Computed values

[SevenNet-l3i5 (machine-learned potential)] potassium lithium tantalum oxide (KLi3Ta4O12) (space group Im-3, cubic): formation energy = -2.7 eV per atom
[HSE06] Ti-Pt-Cu-Al compound Ti2PtCuAl2 (space group P-6m2, hexagonal): calculated band gap = 0.0 eV
[MACE-MPA-0 (machine-learned potential)] Nb-Ag compound NbAg5 (space group P4/mmm, tetragonal): volume = 18 Å³ per atom
[SevenNet-0 (machine-learned potential)] indium sulfide (In3S4) (space group Fd-3m, cubic), -2% biaxial strain in the (001) plane: energy relative to the unstrained cell = 1.420 meV/atom, mean in-plane stress, positive in tension = -0.492 GPa